Simulation summary

Within GGA-PBEsol, Ti in Im-3m (remark: doubtful: the cell is unstable against strain in DFT) is found to have a c<sub>11</sub> of 101.8 GPa, a c<sub>12</sub> of 121.4 GPa and a c<sub>44</sub> of 40.53 GPa.

NaCuHfN<sub>2</sub> in P-4m2 was studied in GGA-PBEsol (remark: doubtful), where its c<sub>11</sub> equals 192.2 GPa and its c<sub>12</sub> equals 104.7 GPa.

Within MACE-MPA-0+D3(BJ) (machine-learned potential), ordered AlIn<sub>0.5</sub>Ga<sub>0.5</sub>Se<sub>3</sub> in P-6m2 is found to have a c<sub>11</sub> of 86.87 GPa, a c<sub>12</sub> of 93.20 GPa, a c<sub>13</sub> of 34.16 GPa, a c<sub>33</sub> of 100.9 GPa and a c<sub>44</sub> of 21.65 GPa.

Mg2SbBr in R-3m was studied in MACE-MPA-0 (machine-learned potential), where its c<sub>11</sub> equals 52.77 GPa, its c<sub>12</sub> equals 35.09 GPa, its c<sub>13</sub> equals 20.83 GPa, its c<sub>33</sub> equals 59.61 GPa and its c<sub>44</sub> equals 6.32 GPa.

LiBiO2 in P4mm was studied in PBE+D3(BJ) (remark: doubtful: the cell is unstable against strain in DFT), where its c<sub>11</sub> equals 115.8 GPa, its c<sub>12</sub> equals 126.6 GPa, its c<sub>13</sub> equals 13.68 GPa, its c<sub>33</sub> equals 53.19 GPa and its c<sub>44</sub> equals 7.51 GPa.

Within r²SCAN, In<sub>2</sub>NSb in P-4m2 is found to have a c<sub>11</sub> of 61.95 GPa, a c<sub>12</sub> of 87.53 GPa, a c<sub>13</sub> of 61.65 GPa, a c<sub>33</sub> of 85.55 GPa and a c<sub>44</sub> of 22.59 GPa.

Within MACE-MPA-0 (machine-learned potential), Cd₂AsBr in R3̄m is found to have a c<sub>11</sub> of 56.90 GPa, a c<sub>12</sub> of 36.62 GPa, a c<sub>13</sub> of 26.67 GPa, a c<sub>33</sub> of 63.62 GPa and a c<sub>44</sub> of 3.17 GPa.

ZnSnO2 in P4/nmm was studied in SevenNet-l3i5+D3(BJ) (machine-learned potential), where its c<sub>11</sub> equals 98.97 GPa, its c<sub>12</sub> equals 111.0 GPa, its c<sub>13</sub> equals 9.54 GPa, its c<sub>33</sub> equals 48.68 GPa and its c<sub>44</sub> equals -71.04 GPa.

Within PET-OMat-S (machine-learned potential), Ni<sub>2</sub>Cu<sub>3</sub>Al<sub>3</sub> in P4mm is found to have a c<sub>11</sub> of 125.6 GPa, a c<sub>12</sub> of 149.2 GPa, a c<sub>13</sub> of 114.1 GPa, a c<sub>33</sub> of 199.9 GPa and a c<sub>44</sub> of 85.15 GPa.

CuHgO<sub>2</sub> in P3m1 was studied in SevenNet-l3i5 (machine-learned potential) (remark: doubtful: it relaxed to a cell whose proportions differ from the given one's by over 8%), where its c<sub>11</sub> equals 133.1 GPa, its c<sub>12</sub> equals 101.9 GPa, its c<sub>13</sub> equals 83.77 GPa, its c<sub>33</sub> equals 189.3 GPa and its c<sub>44</sub> equals -10.57 GPa.

LaH<sub>2</sub>F in P6/mmm was studied in SevenNet-l3i5+D3(BJ) (machine-learned potential), where its c<sub>11</sub> equals 135.9 GPa, its c<sub>12</sub> equals 63.38 GPa, its c<sub>13</sub> equals 34.69 GPa, its c<sub>33</sub> equals 288.5 GPa and its c<sub>44</sub> equals -0.01 GPa.

CaSi2 in P6/mmm (on the lattice of BaSi2) was studied in PET-OMAD-S (machine-learned potential), where its c<sub>11</sub> equals 15.57 GPa, its c<sub>12</sub> equals 93.43 GPa, its c<sub>13</sub> equals -0.09 GPa, its c<sub>33</sub> equals 27.11 GPa and its c<sub>44</sub> equals 3.29 GPa.

Within DFT-LDA, SbGaN<sub>2</sub> in P-4m2 (remark: doubtful: the cell is unstable against strain in DFT) is found to have a c<sub>11</sub> of 178.8 GPa, a c<sub>12</sub> of 72.37 GPa, a c<sub>13</sub> of 125.0 GPa, a c<sub>33</sub> of 218.4 GPa and a c<sub>44</sub> of -244.2 GPa.

Ag<sub>2</sub>S (silver sulfide) in Pn-3m was studied in PET-MAD-S 1.6 (machine-learned potential), where its c<sub>11</sub> equals 44.08 GPa, its c<sub>12</sub> equals 48.02 GPa and its c<sub>44</sub> equals -2.68 GPa.

Within MACE-MPA-0 (machine-learned potential), ZnAlC in F-43m (remark: doubtful: the cell is unstable against strain in DFT) is found to have a c<sub>11</sub> of 202.6 GPa, a c<sub>12</sub> of 88.42 GPa and a c<sub>44</sub> of -747.5 GPa.

PtCuAl<sub>3</sub> in I4mm was studied in PET-OMat-S (machine-learned potential), where its c<sub>11</sub> equals 179.6 GPa, its c<sub>12</sub> equals 88.33 GPa, its c<sub>13</sub> equals 106.1 GPa, its c<sub>33</sub> equals 157.6 GPa and its c<sub>44</sub> equals -3.21 GPa.